Relaxed structures from a DFT study of interstitial Li at the Ga core of the Lomer edge dislocation in GaP (F-43m)

They can include metastable forms and reference structures, such as a clean host or a free molecule. Learned potentials proposed many of the starting structures, and made any amorphous part.

The defect in the dipole's cell (Ga280LiP280, charge +1), relaxed in r2SCAN:
561
Lattice="19.1433 -19.3605 -1.9294 19.1434 19.3605 1.9258 0 0 15.4207" pbc="T T T"
Ga 19.164 -17.302 -0.001
P 17.363 -15.867 -0.002
P 21.18 -15.918 -0.002
Ga 19.654 -11.77 -0.001
Ga 23.49 -11.801 0.001
Ga 15.908 -11.67 -0.001
Ga 12.146 -11.507 -0.001
P 25.492 -10.458 -0.003
P 21.591 -10.387 -0.002
P 10.207 -10.254 -0.001
P 14.077 -10.26 -0.001
P 17.819 -10.335 -0.001
Ga 8.292 -6.42 0
Ga 12.122 -6.42 -0.001
Ga 15.876 -6.312 -0.001
Ga 19.597 -6.225 -0.002
Ga 23.453 -6.21 -0.002
Ga 27.38 -6.127 -0.003
Ga 31.322 -6.127 -0.003
P 10.207 -5.166 0
P 6.459 -5.025 0
P 13.955 -5.025 -0.001
P 17.661 -4.843 -0.001
P 21.472 -4.829 -0.002
P 25.357 -4.772 -0.003
P 33.345 -4.772 -0.003
P 29.351 -4.658 -0.003
Ga 8.969 -1.222 0.026
Ga 11.446 -1.223 0.025
Ga 5.299 -0.801 0
Ga 15.116 -0.801 0
Ga 1.456 -0.718 0.001
Ga 18.958 -0.719 -0.001
Ga 22.837 -0.672 -0.002
Ga 35.865 -0.672 -0.003
Ga 26.785 -0.576 -0.003
Ga 31.917 -0.576 -0.003
P 18.784 -18.647 1.926
Ga 21.394 -14.551 1.926
Ga 17.582 -14.507 1.926
P 23.405 -13.202 1.925
P 19.541 -13.138 1.926
P 15.835 -12.994 1.926
Ga 10.207 -8.965 1.927
Ga 14.069 -8.969 1.926
Ga 17.824 -8.996 1.926
Ga 21.599 -8.998 1.926
Ga 25.486 -9.025 1.925
Ga 29.351 -9.033 1.925
P 8.272 -7.705 1.928
P 12.142 -7.705 1.927
P 15.947 -7.624 1.927
P 19.691 -7.591 1.926
P 23.532 -7.614 1.925
P 27.418 -7.565 1.925
Ga 10.206 -3.899 1.933
Ga 6.568 -3.716 1.924
Ga 13.847 -3.716 1.923
Ga 17.474 -3.487 1.927
Ga 21.291 -3.455 1.926
Ga 25.226 -3.374 1.925
Ga 33.476 -3.374 1.925
Ga 29.351 -3.225 1.925
P 8.457 -2.436 1.947
P 11.957 -2.437 1.946
P 4.911 -2.129 1.931
P 15.502 -2.129 1.93
P 19.289 -2.066 1.927
P 23.148 -2.034 1.926
P 35.554 -2.034 1.925
P 27.154 -1.929 1.925
P 31.548 -1.929 1.925
Ga 7.857 1.841 1.934
Ga 12.557 1.841 1.933
Ga 3.878 2.014 1.93
Ga 16.537 2.014 1.928
Ga 20.394 2.058 1.926
Ga 24.177 2.118 1.926
Ga 34.525 2.119 1.924
Ga 27.701 2.575 1.925
Ga 31.001 2.575 1.925
P 10.207 2.982 1.932
P 5.986 3.33 1.928
P 14.428 3.33 1.927
P 18.378 3.442 1.927
P 22.195 3.493 1.926
P 25.758 3.772 1.925
P 32.943 3.772 1.925
P 29.351 4.121 1.925
Ga 8.269 7.418 1.928
Ga 12.145 7.417 1.928
Ga 16.067 7.559 1.929
Ga 19.904 7.59 1.927
Ga 23.65 7.69 1.926
Ga 27.412 7.853 1.925
P 10.207 8.881 1.926
P 14.066 8.902 1.926
P 17.967 8.973 1.927
P 21.739 9.025 1.926
P 25.481 9.1 1.926
Ga 23.682 13.049 1.926
Ga 16.105 13.15 1.927
Ga 19.96 13.136 1.927
P 18.086 14.531 1.926
P 21.896 14.518 1.927
Ga 19.166 -17.301 3.853
P 17.363 -15.867 3.853
P 21.181 -15.919 3.853
Ga 19.655 -11.771 3.853
Ga 23.493 -11.805 3.853
Ga 15.908 -11.67 3.853
Ga 12.146 -11.507 3.854
P 25.492 -10.458 3.853
P 21.593 -10.389 3.853
P 10.207 -10.254 3.855
P 14.077 -10.261 3.853
P 17.819 -10.335 3.854
Ga 8.291 -6.417 3.856
Ga 12.123 -6.417 3.855
Ga 15.873 -6.308 3.853
Ga 19.596 -6.223 3.853
Ga 23.453 -6.21 3.853
Ga 27.38 -6.127 3.852
Ga 31.322 -6.127 3.852
P 10.207 -5.166 3.861
P 6.461 -5.02 3.854
P 13.954 -5.02 3.853
P 17.659 -4.841 3.854
P 21.471 -4.829 3.853
P 25.357 -4.772 3.853
P 33.345 -4.772 3.852
P 29.351 -4.658 3.852
Ga 8.997 -1.174 3.867
Ga 11.416 -1.174 3.865
Ga 5.316 -0.788 3.857
Ga 15.098 -0.788 3.856
Ga 1.462 -0.715 3.856
Ga 18.952 -0.715 3.854
Ga 22.835 -0.671 3.853
Ga 35.867 -0.671 3.852
Ga 26.784 -0.576 3.853
Ga 31.918 -0.576 3.852
P 7.42 0.519 3.855
P 12.994 0.519 3.854
P 3.514 0.667 3.856
P 16.9 0.667 3.854
P 20.774 0.713 3.853
P 24.659 0.785 3.853
P 34.043 0.786 3.852
P 28.231 1.295 3.852
P 30.471 1.294 3.852
Ga 10.207 4.457 3.86
Ga 6.15 4.718 3.856
Ga 14.264 4.718 3.856
Ga 18.164 4.809 3.855
Ga 21.977 4.853 3.853
Ga 25.66 5.093 3.853
Ga 33.042 5.093 3.852
Ga 29.351 5.367 3.852
P 8.247 5.97 3.855
P 12.167 5.969 3.854
P 16.153 6.159 3.854
P 20.017 6.222 3.854
P 23.722 6.366 3.853
P 27.418 6.572 3.853
P 31.283 6.572 3.852
Ga 14.072 10.335 3.854
Ga 17.959 10.362 3.855
Ga 21.734 10.364 3.853
Ga 25.488 10.391 3.853
P 16.026 11.746 3.854
P 23.611 11.737 3.854
P 12.14 11.796 3.854
P 19.867 11.769 3.854
Ga 18.267 15.906 3.854
Ga 22.084 15.873 3.854
P 20.268 17.294 3.855
P 18.784 -18.647 5.781
Ga 21.394 -14.551 5.78
Ga 17.581 -14.507 5.78
P 23.405 -13.202 5.78
P 19.541 -13.138 5.78
P 15.835 -12.994 5.781
Ga 10.207 -8.964 5.782
Ga 14.07 -8.969 5.781
Ga 17.823 -8.995 5.781
Ga 21.599 -8.998 5.779
Ga 25.486 -9.025 5.78
Ga 29.351 -9.033 5.78
P 8.271 -7.706 5.782
P 12.143 -7.705 5.781
P 15.945 -7.622 5.781
P 19.69 -7.591 5.78
P 23.531 -7.614 5.78
P 27.418 -7.565 5.78
Ga 10.207 -3.878 5.782
Ga 6.572 -3.712 5.782
Ga 13.842 -3.713 5.781
Ga 17.471 -3.484 5.781
Ga 21.29 -3.454 5.78
Ga 25.226 -3.374 5.78
Ga 33.476 -3.374 5.78
Ga 29.351 -3.225 5.78
P 8.45 -2.426 5.783
P 11.964 -2.427 5.781
P 4.914 -2.127 5.782
P 15.5 -2.127 5.781
P 19.288 -2.065 5.781
P 23.147 -2.034 5.78
P 35.554 -2.033 5.779
P 27.153 -1.928 5.78
P 31.548 -1.929 5.78
Ga 7.857 1.84 5.782
Ga 12.557 1.84 5.781
Ga 3.881 2.015 5.782
Ga 16.534 2.015 5.781
Ga 20.392 2.059 5.781
Ga 24.176 2.118 5.781
Ga 34.525 2.119 5.779
Ga 27.701 2.575 5.78
Ga 31.001 2.575 5.78
P 10.207 2.985 5.782
P 5.987 3.332 5.782
P 14.427 3.332 5.782
P 18.377 3.442 5.781
P 22.195 3.493 5.781
P 25.758 3.771 5.78
P 32.943 3.771 5.78
P 29.351 4.121 5.78
Ga 8.268 7.418 5.782
Ga 12.146 7.418 5.782
Ga 16.065 7.555 5.782
Ga 19.903 7.589 5.781
Ga 23.649 7.69 5.78
Ga 27.412 7.854 5.78
P 10.207 8.881 5.782
P 14.066 8.902 5.782
P 17.965 8.971 5.782
P 21.739 9.025 5.781
P 25.48 9.1 5.78
Ga 19.962 13.138 5.781
Ga 23.685 13.053 5.78
Ga 16.106 13.15 5.782
P 18.087 14.532 5.782
P 21.898 14.519 5.782
Ga 19.164 -17.302 7.708
P 17.363 -15.867 7.708
P 21.179 -15.919 7.707
Ga 19.654 -11.77 7.707
Ga 23.49 -11.801 7.705
Ga 15.908 -11.67 7.709
Ga 12.146 -11.507 7.709
P 25.492 -10.458 7.708
P 21.591 -10.387 7.707
P 10.207 -10.254 7.709
P 14.077 -10.26 7.709
P 17.818 -10.335 7.708
Ga 8.291 -6.417 7.709
Ga 12.123 -6.417 7.708
Ga 15.873 -6.308 7.709
Ga 19.596 -6.223 7.708
Ga 23.453 -6.21 7.707
Ga 27.38 -6.127 7.707
Ga 31.322 -6.127 7.707
P 10.207 -5.166 7.703
P 6.461 -5.02 7.71
P 13.954 -5.02 7.71
P 17.66 -4.841 7.707
P 21.471 -4.829 7.708
P 25.357 -4.772 7.707
P 33.345 -4.772 7.707
P 29.351 -4.658 7.707
Ga 8.997 -1.174 7.699
Ga 11.417 -1.174 7.697
Ga 5.316 -0.788 7.707
Ga 15.098 -0.788 7.706
Ga 1.462 -0.715 7.71
Ga 18.953 -0.715 7.708
Ga 22.835 -0.671 7.708
Ga 35.867 -0.671 7.707
Ga 26.784 -0.576 7.708
Ga 31.918 -0.576 7.707
P 7.42 0.519 7.709
P 12.994 0.519 7.708
P 3.514 0.667 7.71
P 16.9 0.667 7.708
P 20.774 0.713 7.708
P 24.659 0.785 7.708
P 34.043 0.785 7.707
P 28.231 1.294 7.707
P 30.471 1.294 7.707
Ga 10.207 4.458 7.704
Ga 6.15 4.718 7.708
Ga 14.264 4.718 7.707
Ga 18.164 4.809 7.708
Ga 21.977 4.853 7.708
Ga 25.659 5.093 7.708
Ga 33.042 5.093 7.707
Ga 29.351 5.367 7.707
P 8.247 5.97 7.709
P 12.167 5.969 7.709
P 16.153 6.158 7.709
P 20.017 6.222 7.708
P 23.722 6.366 7.708
P 27.418 6.572 7.708
P 31.283 6.572 7.707
Ga 14.073 10.335 7.709
Ga 17.959 10.362 7.708
Ga 21.735 10.366 7.708
Ga 25.488 10.391 7.708
P 16.027 11.746 7.709
P 23.612 11.739 7.708
P 12.14 11.795 7.709
P 19.867 11.769 7.708
Ga 18.268 15.906 7.709
Ga 22.087 15.877 7.709
P 20.269 17.295 7.709
P 18.781 -18.648 9.636
Ga 21.39 -14.55 9.633
Ga 17.58 -14.507 9.635
P 23.399 -13.196 9.633
P 19.539 -13.137 9.635
P 15.834 -12.994 9.636
Ga 10.207 -8.966 9.636
Ga 14.069 -8.969 9.636
Ga 17.824 -8.997 9.636
Ga 21.599 -8.998 9.635
Ga 25.486 -9.025 9.635
Ga 29.351 -9.033 9.635
P 8.272 -7.705 9.636
P 12.142 -7.705 9.636
P 15.947 -7.624 9.636
P 19.691 -7.591 9.635
P 23.532 -7.614 9.635
P 27.418 -7.565 9.635
Ga 10.207 -3.899 9.631
Ga 6.568 -3.716 9.641
Ga 13.847 -3.716 9.639
Ga 17.474 -3.487 9.635
Ga 21.291 -3.455 9.635
Ga 25.226 -3.374 9.635
Ga 33.476 -3.374 9.635
Ga 29.351 -3.225 9.635
P 8.457 -2.436 9.619
P 11.957 -2.437 9.617
P 4.911 -2.129 9.634
P 15.502 -2.129 9.632
P 19.289 -2.066 9.635
P 23.147 -2.034 9.635
P 35.554 -2.034 9.634
P 27.154 -1.929 9.635
P 31.548 -1.929 9.635
Ga 7.857 1.841 9.63
Ga 12.557 1.842 9.629
Ga 3.878 2.014 9.635
Ga 16.537 2.014 9.633
Ga 20.394 2.058 9.635
Ga 24.177 2.118 9.636
Ga 34.525 2.119 9.634
Ga 27.701 2.575 9.635
Ga 31.001 2.575 9.635
P 10.207 2.982 9.631
P 5.986 3.331 9.636
P 14.428 3.33 9.636
P 18.378 3.442 9.636
P 22.195 3.493 9.636
P 25.758 3.772 9.635
P 32.943 3.772 9.635
P 29.351 4.121 9.635
Ga 8.269 7.418 9.635
Ga 12.146 7.417 9.635
Ga 16.068 7.559 9.633
Ga 19.904 7.59 9.635
Ga 23.65 7.69 9.635
Ga 27.412 7.854 9.635
P 10.207 8.881 9.637
P 14.066 8.902 9.637
P 17.967 8.973 9.636
P 21.739 9.026 9.635
P 25.481 9.1 9.636
Ga 19.962 13.137 9.636
Ga 23.685 13.052 9.636
Ga 16.106 13.15 9.636
P 18.087 14.532 9.636
P 21.898 14.519 9.635
Ga 8.969 -1.221 11.539
Ga 11.445 -1.222 11.537
Ga 10.207 4.451 11.55
Ga 14.27 4.729 11.549
Ga 19.156 -17.303 11.564
P 17.357 -15.866 11.563
P 21.164 -15.914 11.563
Ga 19.655 -11.771 11.563
Ga 23.492 -11.802 11.563
Ga 15.908 -11.67 11.564
Ga 12.146 -11.507 11.564
P 25.492 -10.458 11.563
P 21.592 -10.388 11.563
P 10.207 -10.254 11.564
P 14.077 -10.26 11.564
P 17.819 -10.335 11.564
Ga 8.292 -6.42 11.565
Ga 12.122 -6.42 11.564
Ga 15.876 -6.312 11.564
Ga 19.597 -6.225 11.563
Ga 23.453 -6.21 11.563
Ga 27.38 -6.127 11.563
Ga 31.322 -6.127 11.562
P 10.207 -5.166 11.563
P 6.459 -5.025 11.565
P 13.955 -5.025 11.564
P 17.661 -4.843 11.562
P 21.472 -4.829 11.563
P 25.357 -4.772 11.563
P 33.345 -4.772 11.562
P 29.351 -4.658 11.563
Ga 5.299 -0.801 11.564
Ga 15.116 -0.801 11.563
Ga 1.456 -0.719 11.564
Ga 18.958 -0.719 11.563
Ga 22.837 -0.672 11.563
Ga 35.865 -0.672 11.562
Ga 26.785 -0.576 11.563
Ga 31.917 -0.576 11.562
P 7.413 0.512 11.56
P 13.001 0.511 11.559
P 3.508 0.666 11.563
P 16.906 0.667 11.561
P 20.777 0.713 11.563
P 24.66 0.785 11.563
P 34.042 0.785 11.562
P 28.231 1.294 11.563
P 30.471 1.294 11.563
Ga 6.145 4.729 11.55
Ga 18.168 4.81 11.561
Ga 21.978 4.853 11.563
Ga 25.66 5.093 11.563
Ga 33.041 5.093 11.562
Ga 29.351 5.367 11.563
P 8.248 5.968 11.565
P 12.166 5.967 11.565
P 16.158 6.164 11.562
P 20.019 6.223 11.563
P 23.723 6.367 11.563
P 27.418 6.573 11.563
P 31.283 6.573 11.562
Ga 14.073 10.335 11.564
Ga 17.959 10.361 11.564
Ga 21.734 10.364 11.563
Ga 25.488 10.391 11.563
P 16.026 11.746 11.564
P 23.611 11.737 11.563
P 12.14 11.795 11.564
P 19.867 11.769 11.563
Ga 18.267 15.905 11.563
Ga 22.084 15.873 11.563
P 20.268 17.294 11.562
P 18.781 -18.648 13.492
Ga 21.39 -14.55 13.493
Ga 17.58 -14.507 13.491
P 23.399 -13.196 13.493
P 19.539 -13.137 13.492
P 15.834 -12.994 13.492
Ga 10.207 -8.966 13.492
Ga 14.07 -8.97 13.492
Ga 17.825 -8.997 13.491
Ga 21.599 -8.999 13.491
Ga 25.486 -9.025 13.491
Ga 29.351 -9.033 13.49
P 8.272 -7.706 13.492
P 12.142 -7.706 13.492
P 15.947 -7.625 13.491
P 19.691 -7.591 13.491
P 23.532 -7.614 13.49
P 27.418 -7.565 13.49
Ga 10.207 -3.894 13.492
Ga 6.562 -3.723 13.493
Ga 13.852 -3.723 13.492
Ga 17.478 -3.491 13.491
Ga 21.292 -3.456 13.491
Ga 25.227 -3.374 13.49
Ga 33.475 -3.374 13.49
Ga 29.351 -3.225 13.49
P 8.449 -2.437 13.493
P 11.965 -2.438 13.491
P 4.908 -2.133 13.493
P 15.506 -2.133 13.492
P 19.291 -2.067 13.491
P 23.148 -2.034 13.491
P 35.553 -2.034 13.49
P 27.154 -1.929 13.49
P 31.548 -1.929 13.49
Li 10.214 0.334 13.496
Ga 7.724 1.853 13.493
Ga 12.695 1.852 13.491
Ga 3.847 2.009 13.493
Ga 16.568 2.009 13.491
Ga 20.403 2.058 13.491
Ga 24.18 2.118 13.491
Ga 34.522 2.118 13.489
Ga 27.702 2.575 13.49
Ga 31 2.575 13.49
P 10.206 2.986 13.492
P 5.931 3.364 13.492
P 14.484 3.364 13.492
P 18.394 3.447 13.492
P 22.201 3.494 13.491
P 25.76 3.772 13.49
P 32.941 3.772 13.49
P 29.351 4.122 13.49
Ga 8.269 7.418 13.492
Ga 12.146 7.418 13.492
Ga 16.066 7.558 13.492
Ga 19.904 7.59 13.491
Ga 23.65 7.69 13.491
Ga 27.412 7.853 13.49
P 10.207 8.881 13.492
P 14.065 8.902 13.492
P 17.966 8.972 13.492
P 21.739 9.025 13.491
P 25.481 9.1 13.491
Ga 23.682 13.049 13.491
Ga 16.105 13.15 13.492
Ga 19.96 13.136 13.491
P 18.086 14.531 13.491
P 21.897 14.518 13.49
P 7.414 0.511 15.425
P 13.001 0.511 15.424
P 3.508 0.667 15.423
P 16.906 0.667 15.421
P 20.777 0.713 15.419
P 24.66 0.785 15.419
P 34.042 0.785 15.417
P 28.231 1.295 15.418
P 30.471 1.294 15.418
Ga 10.207 4.451 15.435
Ga 6.145 4.729 15.434
Ga 14.27 4.729 15.434
Ga 18.168 4.81 15.422
Ga 21.978 4.853 15.419
Ga 25.66 5.093 15.418
Ga 33.041 5.093 15.418
Ga 29.351 5.367 15.418
P 8.248 5.968 15.419
P 12.166 5.967 15.419
P 16.158 6.164 15.422
P 20.019 6.223 15.42
P 23.723 6.367 15.418
P 27.418 6.573 15.418
P 31.283 6.573 15.418
Ga 14.072 10.335 15.42
Ga 17.959 10.361 15.42
Ga 21.733 10.364 15.419
Ga 25.488 10.391 15.418
P 16.026 11.746 15.419
P 23.611 11.736 15.418
P 12.14 11.795 15.419
P 19.867 11.769 15.419
Ga 18.266 15.905 15.419
Ga 22.08 15.87 15.419
P 20.267 17.294 15.419
